First-principles data

[ωB97M-V/SMD//B3LYP-D4] the aqueous cleavage of the Mo-O bond of MoO2(OH)-OMoO2OH (a cluster model of MoO3) by HF, 6 further explicit waters, etchant at 1 mol/L, a path on which the metal first binds the new group (remark: this method missed its lab check; includes the metal's uptake of water; the metal may hold too few waters; forms with a further bridge, which can be much lower, were left out): electronic energy of the reactant complex relative to the separated reactants = -83.9 kJ/mol, electronic energy of the first transition state relative to the separated reactants (Mo-F forms and H transfer) = -75.6 kJ/mol, electronic energy of the first intermediate relative to the separated reactants (with the bond whole and a new group other than water on the metal) = -118.0 kJ/mol, electronic energy of the second transition state relative to the separated reactants (H transfer) = -86.5 kJ/mol, electronic energy of the second intermediate relative to the separated reactants (with the bond whole and a new group other than water on the metal) = -102.6 kJ/mol, electronic energy of the third transition state relative to the separated reactants (Mo-O breaks) = -61.9 kJ/mol
[LAK on r²SCAN geometries] amorphous phase of In-Ga-Zn-O with 1:1:2 cation stoichiometry, O atom (bonded to 1 Ga and 2 Zn; 2.90 Å from the defect) at an O vacancy holding two H (charge 0; as two H on metals; the missing O was bonded to 1 Ga and 2 Zn; nearest metals Ga at 1.9 Å, Zn at 1.9 Å, Zn at 2.1 Å, Zn at 3.1 Å and Ga at 3.3 Å) (remark: such values missed their lab check; a learned potential made the glass): quadrupole coupling C_Q of ¹⁷O = 3.88 MHz
[PBEsol] hydroxylated hexagonal La2O3(0001) at a coverage of 10.0 OH per nm², band of the O-H stretch of weakly hydrogen-bonded OH bonded to Hf and two La (one mode per cell) at the reacting site after the step O-H* + HfCl4 → O-HfCl3* + HCl, cell area 1.2 nm² (remark: not checked against measurements; one of several forms of this termination; the product may have lower forms): infrared intensity (per cell, field normal to the surface) = 17 km/mol
[PBEsol on r²SCAN+rVV10 geometries] wurtzite-phase Al0.86Sc0.14N (0001) layer between two grounded N-terminated NbN (111) contacts, t = 8 cation layers, cation-ordered alloy (minority species in zigzag chains), NbN (B1) strained to lattice-match the film, monodomain state (remark: the same calculation in r2SCAN+rVV10 missed its lab check; an electrode reconstructed; an interface reacted; includes any change in the interface's bonding): change in the electron barrier on polarization switching (pointing away from the electrode minus toward it) = 0.55 eV
[r²SCAN on r²SCAN+rVV10 geometries] a free-standing (001) film of 6 cation layers cut from monoclinic (P21/c) HfO2, 2×1 cell, bare, doped with 2 Nd for Hf and 1 O vacancy per 53 Å² cell, dopants in the outermost cation layer (remark: the same calculation in r2SCAN+rVV10 missed its lab check; includes a lasting rearrangement of the host; the doped film is only metastable with the dopants in the middle): segregation energy from the film's middle (negative if favorable) = -1.512 eV per Nd
[PBEsol] amorphous InGaZnO4 with 6.9 OH per nm², band of the symmetric C-H stretch of CH3 bonded to Si (2 modes per cell) at the reacting site before the step O-H* + O-SiMe2(NMe2)* → (O)2SiMe2* + HNMe2 (earlier: SiMe2(NMe2)2 binds at O-H and loses NMe2 as HNMe2), 1.2 nm² cell (remark: one small patch, and a learned potential made the glass): mean length of the stretching bonds = 1.104 Å
[PBEsol on r²SCAN geometries] an extra Tl atom in fluorosilicate glass (SiOF) with 7% F, charge +3, Fermi level at mid-gap, mean over cells' lowest sites (remark: not checked against measurements; the glass is a bond-switching model): solution energy (against bulk Tl) = 9.46 eV, solution energy (against a free Tl atom) = 7.08 eV
[PBEsol on HSE06 geometries] α-Al2O3 (space group R-3c), substitutional osmium on the aluminum site, charge +1, spin 1, about C1 symmetry, nucleus: Al with 6 O at 1.83 to 2.00 Å, 2.87 Å from the atom with the most spin (remark: not fully relaxed): quadrupole coupling eQVzz/h of ²⁷Al = -2.61 MHz, net spin on the atom (in its Voronoi cell) = 0.006 electrons